Computed values

| Formula | System | Theory | Remark | Static permittivity perpendicular to c (at fixed strain) | Static permittivity along c (at fixed strain) |
|---|---|---|---|---|---|
| Mg/Hf co-substituted wurtzite GaN with cation-site fractions of 16.7% Mg and 16.7% Hf | cell and ions relaxed to zero stress, single Ga32Mg8Hf8N48 SQS cell | PBEsol | not checked against measurements | 10.80 | 13.09 |